At the r2SCAN+SOC level, Ti2Zr2N (P4/mmm) shows a mean atomic volume of 16.4 A^3/atom.
According to optB86b-vdW, PtNiGeSi (Pmn21) has a mean atomic volume of 14.5 A^3/atom.